Simulation summary

Task: estimate the HSE06 result for a neutral In-on-Bi antisite in Ti5InBi2 (C2/c) (32-atom cell).
Answer: density of states within about 0.4 eV of the Fermi energy 0.582 states/eV per atom

Task: estimate the LDA result for Zr substituting for In (site 2 of 2) in InSb-IV (Cmcm) (1 in 12) (remark: doubtful: it includes the strain energy of another functional's geometry).
Answer: energy of substitution -0.82 eV

Q: What does r2SCAN+SOC give for the (11-20) surface of RuRh2Pd (R-3m) (6.7 Å film)?
A: The theoretical bandgap energy is 0.00 eV.

Q: What does r²SCAN give for intermetallic Rh₃Co (P6₃/mmc) (remark: doubtful: two programs disagree under PBEsol)?
A: The density of states within about 0.4 eV of the Fermi energy is 0.971 states/eV per atom.

Task: estimate the HSE06 result for the (001) surface plane of zirconium titanium oxide (Zr₂TiO₆) (P4₂/mnm) (slab thickness = 14.1 Å).
Answer: ionization energy 5.45 eV

Q: What does HSE06 give for a thin film exposing the (010) face of iridium manganese telluride (Ir₂MnTe₆) (~8 Å thick, indexed on the ordered crystal's axes, outermost Ir replaced by Nb)?
A: The density of states within about 0.2 eV of the Fermi energy is 0.324 states/eV per atom, the spin polarisation near the Fermi level is 22.67 % and the maximum local spin moment is 4.440 μ_B.

Q: What does r²SCAN give for the (110) surface of PdCuZnAl (P4mm) (10.7 Å film)?
A: The mean distance to the closest neighbouring atom is 2.529 Å, the height difference between the highest and lowest nuclei in the film is 8.685 Å and the smallest interatomic separation is 2.497 Å.

Q: What does optB88-vdW give for the (100) surface plane of Sc₂SbBi (Pbcm) (slab thickness = 8.3 Å) (remark: doubtful: it includes the strain energy of another functional's geometry)?
A: The E_surf is 1.03 J m-2.